Simulation summary

ordered HfSe$_{1.5}$Te$_{0.5}$ [#156] (-2.25% uniaxial strain along [1-100]) was studied in HSE06+D3(BJ), where its calculated energy gap equals 0.00 eV.
B-Ta$_2$O$_5$ (at 3 GPa) was studied in PBEsol, where its ε(0) equals 31.8. Experiment gives Ta2O5 (phase not stated) at ambient pressure a static permittivity of 25 (bulk material).
Na$_2$CuTaS$_4$ [#121] was studied in HSEsol, where its calculated lowest direct bandgap equals 2.853 eV, its elastic modulus C$_{11}$ equals 49.72 GPa, its elastic modulus C$_{12}$ equals 33.27 GPa, its elastic modulus C$_{13}$ equals 31.59 GPa, its elastic modulus C$_{33}$ equals 65.37 GPa and its elastic modulus C$_{44}$ equals -2.62 GPa.
Within r2SCAN, RuCoAl2 [Cmmm] is found to have a λ$_{ep}$ of 0.173 and an average distance an electron travels between collisions at 300 K of 21.91 nm.